Simulation summary

rev-vdW-DF2 run on CuGeSb₂S₅ (space group No. 156), -0.5% biaxial strain in the (0001) plane finished: atomic volume = 20.6 A^3/atom
rev-vdW-DF2 run on ordered Sn₀.₈₇₅Ge₀.₁₂₅O (space group No. 8) finished: atomic volume = 17.6 A^3/atom
PET-OMAD-S (machine-learned potential) run on LiMg2Pt (space group Fm-3m), +1% biaxial strain in the (111) plane finished: atomic volume = 16.3 A^3/atom
rev-vdW-DF2 run on SnZnS₂ (space group No. 187) finished: atomic volume = 27.6 A^3/atom